First-principles data

Mg3Lu in No. 221 by r2SCAN+rVV10 → density of states within about 0.2 eV of the Fermi level 0.698 states/eV per atom, mean Fermi velocity 5.835 10⁵ m/s, shear modulus (Hill average) 14.46 GPa, Young's modulus (Hill average) 39.13 GPa, elastic constant C11 44.89 GPa, elastic constant C12 44.01 GPa